{"compound": "orthorhombic GeSiTi(110) surface", "space_group": "Fdd2", "system": "film 4.2 angstroms in thickness", "method": "DFT (r2SCAN)", "D(E) averaged from about 0.2 eV below to about 0.2 eV above EF [states/eV per atom]": 0.644}
{"compound": "monoclinic CrPS₄", "space_group": "C2/m", "system": "2D sheet, 2L", "method": "HSE03", "net spin moment [μ_B/atom]": 0.5}
{"compound": "CuPt-ordered In₀.₅Ga₀.₅Sb", "space_group": "R3m", "system": "Sn replacing In, 1 out of 7", "method": "DFT (r2SCAN)", "remark": "doubtful", "energy of substitution [eV]": 0.6}
{"compound": "IrV", "system": "(110)-oriented slab, slab thickness of about 8 Å", "method": "DFT (LDA)", "workfunction [eV]": 5.1}